## rhombohedral Ga2Zn2Ca2Sr (11-20) surface (R-3m), 11.2 Å film
r²SCAN results
work function Φ: 3.37 eV

## CaRuAsF (P4/nmm), (100) surface, 12.1 Å film
r²SCAN results
E_surf: 1.33 J m⁻²

## triclinic Re2SeTe3 (P-1), neutral Se interstitial, 36-atom cell
r2SCAN+rVV10 results
theoretical max. energy gap near EF: 0.521 eV
theoretical HOMO-LUMO energy gap ΔEHL: 0.521 eV

## YZrPSe (R3m), (11-20) surface, 7.5 Å film
LDA results
work function Φ: 3.62 eV

## orthorhombic WO3 (Pbcn)
LDA results
theoretical max. energy gap near EF: 1.389 eV
theoretical HOMO-LUMO energy gap ΔEHL: 1.389 eV
experiment: WO3 (P21/c): band gap 2.7 eV (indirect)

## cubic InZnCaBa (110) surface (F-43m), 13.9 Å film
HSE results
work function Φ: 2.91 eV

## monoclinic CoMg4 (C2/c)
EAM (force field) results
remark: doubtful: it relaxed to a cell whose proportions differ from the given one's by over 8%; without LO-TO splitting
highest optical phonon frequency at Γ: 289 cm^-1

## Au5Ag (P-6m2), Ga substituting for Au (site 3 of 3), 5% Ga
TASK results
remark: doubtful: the k-mesh, or the interpolation on it, may be too coarse
DOS near EF (about ±0.4 eV): 0.302 states/eV per atom